DFT results

Q: What does DFT (LDA) give for polar orthorhombic (Pca21) HfO2 with Y on 6.25% of the cation sites and Ta on 6.25% of the cation sites ((001) film at -2% biaxial strain, one quasi-random Hf28Y2Ta2O64 cell, lowest unconstrained path found for polarization reversal in 32 formula units) (remark: not checked against measurements; the path passes a structure below both polar states)?
A: The ΔE$_{sw}$ (switching barrier) is 34.0 meV per formula unit.

Q: What does LAK on r2SCAN geometries give for F-43m BP with [S_P] = 1.3×10²¹ cm⁻³ (3.12% of P sites) (periodically doped with neutral impurities, r2SCAN cell parameters from before doping, excluding SOC) (remark: the same calculation in HSE06 missed its lab check)?
A: The E$_F$ − E$_{VBM}$ is 2.034 eV, the electron conductivity effective mass is 0.440 m_0 and the intraband plasma frequency is 2.05 eV.

Q: What does PBEsol on HSE06 geometries give for a pair made of the Al vacancy and a Hf substitutional on Al in alpha-alumina (R-3c) (charge +1, spin 3/2, about C1 symmetry, nucleus: Hf with 6 O at 1.92 to 2.25 Å, part of the defect, 4.34 Å from the atom with the most spin) (remark: the ground state is unsure)?
A: The net unpaired spin inside the atomic Voronoi polyhedron is 0.001 electrons.

Q: What does RPBE//rev-vdW-DF2 give for AlH2(CH3) adsorbed on Al-terminated Ni2Al3(10-11) (remark: the same calculation in rev-vdW-DF2 missed its lab check on binding energies)?
A: The Gibbs adsorption energy within the harmonic approximation at 200 °C and 10 Pa is -0.64 eV, the Gibbs adsorption energy within the harmonic approximation at 300 °C and 10 Pa is -0.38 eV and the Gibbs adsorption energy within the harmonic approximation at 400 °C and 10 Pa is -0.13 eV.

Task: estimate the DFT-r2SCAN result for 1.4×10²¹ cm⁻³ Cd-doped GaAlAs$_2$ (P-4m2 host, Ga-site dopant fraction 12.5%) (ordered alloy, periodic dopants in charge state q = 0, undoped lattice parameters from r2SCAN, w/o SOC) (remark: not checked against measurements).
Answer: ε$_v$ − ε$_F$ 0.244 eV and conduction band edge energy measured from the Fermi level 1.720 eV

Q: What does ωB97M-V/SMD//B3LYP-D4 give for the aqueous cleavage of the Si-N bond of Si(NH2)(OH)2-NHSiH3 (a cluster model of silicon nitride) by HF with H3PO4 (3 further explicit waters, etchant at 1 mol/L, its parts already together, associative path) (remark: this method missed its lab check)?
A: The electronic energy of the third intermediate (an adduct) with respect to the isolated reactants is -159.6 kJ/mol, the ΔE$_{TS4}$ for 3-fold H transfer vs. separated reactants is -102.8 kJ/mol, the E$_{rel}$ of intermediate 4 (adduct, electronic energy, zero at isolated reactants) is -106.5 kJ/mol, the ΔE$_{el}$(TS5, Si–O cleavage) vs. separated reactants is -91.1 kJ/mol, the electronic energy ΔE of intermediate 5 (adduct) with respect to the free reactants is -146.1 kJ/mol and the electronic energy of the product complex relative to the isolated reactants is -174.0 kJ/mol.

Q: What does PBEsol on HSE06 geometries give for W at a substitutional site in c-silicon (charge -1, spin 1/2, about D2d symmetry, nucleus: W with 4 Si at 2.41 Å, part of the defect and with the most spin)?
A: The net unpaired spin inside the atomic Voronoi polyhedron is 0.718 electrons.

Task: estimate the BEEF-vdW on rescaled rev-vdW-DF2 geometries result for outward diffusion of F at the Si-terminated hexagonal MoSi$_2$(10-11) surface (5.6 fluorine adatoms per square nanometer (4 per cell), all left on the surface but the most weakly bound, which reaches its best buried site no deeper than 2.15 Å from its best site 2.15 to 4.3 Å down) (remark: not checked against measurements; metastable, as a structure with a displaced host atom lies lower; the saddle leads to a state with a displaced host atom; not the effective barrier, as the route passes a lower minimum that would trap the atom).
Answer: saddle-point energy relative to the initial site, ZPE not included 0.17 eV

Q: What does DFT-PBEsol give for the solute Al on the (111) surface of rhodium (Rh) (Fm-3m) (Al adatom in a terrace hcp hollow of the unreconstructed stepped (332) surface, 12.3 Å terraces separated by close-packed B steps with triangular microfacets, one adatom per 8.0 Å of step) (remark: converged only to about 0.04 eV)?
A: The work function change relative to the clean surface is -0.25 eV.

Q: What does DFT-HSE06 give for an O vacancy near the interface of orthorhombic HfO$_2$(100) on amorphous SiO$_2$ (0.4 Å into the orthorhombic HfO2 from interface 2, at a site bonded to 2 Hf, Fermi level at the VBM of orthorhombic HfO2, against O2 molecules) (remark: one site in one model; not checked against measurements)?
A: The E$_f$ (q = +2) is -2.81 eV, the E$_f$ (q = +1) is 1.89 eV, the E$_f$ (q = 0) is 6.48 eV, the E$_f$ (q = -1) is 11.90 eV and the E$_f$ (q = -2) is 17.07 eV.

Q: What does LAK with a full core hole on r2SCAN geometries give for an O atom (of a hydroxyl; neighbours Ga at 1.85 Å (which has 4 O), Ga at 2.14 Å (5 O); H at 0.992 Å; 0.99 Å from the defect) at interstitial H (charge +1; as a hydroxyl; nearest metals Ga at 2.3 Å, Ga at 2.6 Å, In at 2.8 Å, In at 3.1 Å and In at 3.1 Å) in amorphous InGaZnO$_4$ cooled from the melt at 3 K/ps (broadened by 1 eV, energy scale aligned to the experimental peak of ZnO) (remark: not checked against measurements; a learned potential made the glass)?
A: The O K-edge XAS peak cross-section (1st of 2 peaks) is 1.27 Mb and the peak absorption cross section at the oxygen K edge (2nd peak out of 2) is 1.15 Mb.

Task: estimate the HISS result for a pair made of a H interstitial and an In substitutional on Hf in monoclinic hafnium oxide (P2$_1$/c) (spin magnetic moments of 0 and 1 μB in charge states 0 and -1, respectively) (remark: one charge is never the lowest (negative U); from an extrapolated curve; such barriers missed their lab check, and real ones can be far lower).
Answer: classical electron capture barrier at charge 0 from the configuration coordinate diagram 0.17 eV and Marcus barrier for electron capture in charge state 0 0.18 eV

Q: What does PBE0-D3(BJ)//ωB97X-D3(BJ) give for the association complex formed by InF3 and SiCl4 in the gas phase before they exchange ligands to yield InClF2 and SiCl3F (singlet state) (remark: not checked against measurements)?
A: The ΔH_298 with respect to the isolated reactants is -35.5 kJ/mol.

Task: estimate the DFT-r2SCAN result for V-doped Si$_3$Ge (P-4m2, 6.25% of Ge sites substituted, 7.5×10²⁰ cm⁻³) (ordered alloy, periodic dopants in charge state q = 0, undoped lattice parameters from r2SCAN, w/o SOC) (remark: not checked against measurements).
Answer: doping-induced shift of the lowest level of the split valence band edge (majority spin) -0.235 eV, spectral weight w of the lowest-lying sublevel of the majority-spin valence-band edge 78 %, dopant-induced shift ΔE of the second-lowest sublevel of the majority-spin valence-band edge 1.020 eV, spectral weight of the second-lowest VBM-derived level (majority spin) 9 %, doping-induced shift of the third-lowest split valence-band-edge level (majority spin) 1.220 eV and spectral weight of the third-lowest level into which the valence band edge splits, majority spin 9 %

Task: estimate the LC-ωPBE-D3(BJ)/SMD//B3LYP-D4 with no outer waters result for the aqueous conversion of [VOF(OH)(H2O)3] (distorted octahedral, doublet) to [VOF(OH)(H2O)2] (trigonal bipyramidal, doublet) (reaction balanced with liquid water) (remark: not checked against measurements).
Answer: change in standard Gibbs free energy at 25 °C -21.0 kJ/mol

Task: estimate the PBEsol + spin-orbit coupling + Landauer transport result for the (32-52) twin boundary in WC-type WC (remark: the same calculation in r2SCAN missed its lab check on pure metals' clean boundaries).
Answer: RA product 5.75 fΩ m², 1 − T̄ (T̄ = mean electron transmission probability) 61.4 % and conductance per area from the Landauer formula 0.1068 ×10¹⁵ S/m²

Q: What does DFT-PBEsol give for Mg diffusion along the Σ13 (320)[001] symmetric tilt grain boundary in fcc Cu (remark: the same calculation in r2SCAN missed its lab check)?
A: The energy of the segregated solute minus that at its most stable site in bulk Cu is -0.75 eV.

Task: estimate the HSE06 on r2SCAN geometries result for the 91 O atoms in amorphous phase of In-Ga-Zn-O with 2:1:2 cation stoichiometry (quenched structure 5, no defects) (remark: such values missed their lab check; a learned potential made the glass).
Answer: site-averaged absolute value of C_Q for ¹⁷O (all O sites) 3.58 MHz, mean absolute ¹⁷O quadrupolar coupling constant C_Q over the 38 sites coordinated by 3 metal atoms 4.75 MHz and mean absolute ¹⁷O quadrupolar coupling constant C_Q over the 53 sites coordinated by 4 metal atoms 2.75 MHz

Task: estimate the HSE06 on r2SCAN+rVV10 geometries result for polar Pca2₁ Hf$_{0.5}$Zr$_{0.5}$O$_2$ with cation-site fractions of 6.25% La and 6.25% Ta (film orientation (001), 0% biaxial strain, single quasi-random Hf$_{14}$Zr$_{14}$La$_2$Ta$_2$O$_{64}$ supercell, lowest unconstrained path located for switching 32 formula units).
Answer: calculated band gap E$_g$ (at the transition state) 5.46 eV

Q: What does PBEsol ΔSCF on r2SCAN geometries give for an Au interstitial in wurtzite gallium nitride (P6$_3$mc) (charge +1, atom: Au with 2 N at 1.97 to 2.04 Å and 4 Ga at 2.26 to 2.73 Å, part of the defect) (remark: such values missed their lab check, which had only other elements; the frozen core may make Au's shifts too large)?
A: The Au 4f binding energy minus that of gold substituting for gallium in charge state -2 is 3.63 eV.

Task: estimate the LC-ωPBE-D3(BJ)/SMD//B3LYP-D4 with no outer waters result for the aqueous conversion of [As(C2O4)(OH)2]⁻ (seesaw, singlet, ligand bound by 2 carboxyl O) to [As(C2O4)(OH)2]⁻ (trigonal pyramidal, singlet, ligand bound by 1 carboxyl O) (ligand, in any protonation state: oxalate) (remark: not checked against measurements).
Answer: change in standard Gibbs free energy at 25 °C 2.9 kJ/mol

Q: What does ωB97M-V//r2SCAN+rVV10 give for the etch step (*O)3Si(OH) + HF(g) → (*O)3SiF + H2O(g) (HF replacing OH) on amorphous SiO$_2$ surface bearing 4.1 OH per square nanometre (1.45 nm² cell, Si site starting with 1.60, 1.63, 1.64 and 1.64 Å bonds to O) (remark: r2SCAN+rVV10 missed its lab check on barriers; one patch of a glass that a learned potential made; one site of one small amorphous model; the surface is metastable, as it has a lower form)?
A: The activation barrier relative to the adsorbed state is 1.38 eV.

Q: What does DD-r2SCAN give for a pair made of a Ti substitutional on Al and a Ca substitutional on Al in wurtzite aluminum nitride (P6$_3$mc) (lowest formation energy configuration for each q) (remark: not checked against measurements)?
A: The lowest of the three principal elastic dipole components, charge -1, Fermi level pinned to the VBM (positive = lattice dilation) is 11.6 eV, the elastic dipole P$_{mid}$ (intermediate eigenvalue, positive for outward expansion of the crystal), charge -1, E$_F$ = VBM is 31.7 eV and the highest elastic dipole principal value for the defect with charge -1, Fermi level at the top of the valence band (expansion positive) is 31.9 eV.

Q: What does harmonic transition-state theory on rev-vdW-DF2 give for Co(CO)$_3$(NO)* dissociation to Co(CO)$_2$(NO)* and CO* on the Si-terminated CoSi$_2$(111) surface at a precoverage of 8.1 H nm⁻² (A = 1.12 nm²) (remark: this method missed its lab check on clean surfaces' barriers; the layer rearranges into a lower form than its reference; counts from the reactant's rearranged layer; the top may be too high, as its layer is in a higher form than the reactant's; may be too fast, as any rise to the separated fragments isn't counted)?
A: The 200 °C forward rate constant, log10(k/s⁻¹) is 5.6, the 300 °C forward rate constant, log10(k/s⁻¹) is 6.7 and the 400 °C forward rate constant, log10(k/s⁻¹) is 7.4.